First-principles data

Bi2SiO5(110) (Cmc21) with a SrO(100) (Fm-3m) overlayer / r2SCAN+rVV10 with HSE06 band edges / valence offset (film less substrate): 0.33 eV
AgAlS2(101) (I-42d) with a MgGeO3(110) (C2/c) overlayer / r2SCAN+rVV10 with HSE06 band edges / valence offset (film less substrate): -2.91 eV / conduction offset (film less substrate): -1.51 eV
I-42d AgAlSe2(101) on P63/mmc InGaO3(11-20) / r2SCAN+rVV10 with HSE06 band edges / valence offset (film less substrate): 2.19 eV / conduction offset (film less substrate): 1.20 eV
Ge2As2Te5(0001) (P-3m1) with a K2S(111) (Fm-3m) overlayer / r2SCAN+rVV10 with HSE06 band edges / valence offset (film less substrate): -0.47 eV / conduction offset (film less substrate): 2.43 eV
P63/mmc AgCoO2(0001) on I4/mmm Ba2ZrS4(001) / r2SCAN+rVV10 with HSE06 band edges / valence offset (film less substrate): 0.68 eV / conduction offset (film less substrate): 2.11 eV
CuInS2(110) (I-42d) with a GaAs(110) (F-43m) overlayer / r2SCAN+rVV10 with HSE06 band edges / valence offset (film less substrate): 0.59 eV / conduction offset (film less substrate): 0.71 eV
HgCdTe2(001) (P-4m2) [zincblende (100)] with a CaO2(001) (I4/mmm) overlayer / r2SCAN+rVV10 with HSE06 band edges / valence offset (film less substrate): -1.40 eV / conduction offset (film less substrate): 3.28 eV
AlNbO4(001) (C2/m) with a MoSe2(0001) (P63/mmc) overlayer / r2SCAN+rVV10 with HSE06 band edges / valence offset (film less substrate): 3.02 eV / conduction offset (film less substrate): -0.70 eV
ScNiBi(110) (F-43m) with a RbPrSe2(10-14) (R-3m) overlayer / r2SCAN+rVV10 with HSE06 band edges (remark: 4f levels left out) / valence offset (film less substrate): -1.80 eV / conduction offset (film less substrate): 0.51 eV
YF3(010) (Pnma) with a HfO2(100) (P42/nmc) overlayer / r2SCAN+rVV10 with HSE06 band edges / valence offset (film less substrate): 2.42 eV / conduction offset (film less substrate): -1.59 eV
Ga2AsP(100) (P-4m2) [zincblende (110)] with a ZnGeP2(110) (I-42d) overlayer / r2SCAN+rVV10 with dielectric-dependent hybrid r2SCAN band edges (remark: not checked against measurements) / valence offset (film less substrate): -0.15 eV / conduction offset (film less substrate): -0.12 eV
Cu3NbS4(110) (P-43m) with a BiFeO3(11-20) (R3c) overlayer / r2SCAN+rVV10 with HSE06 band edges / valence offset (film less substrate): -1.39 eV / conduction offset (film less substrate): -0.59 eV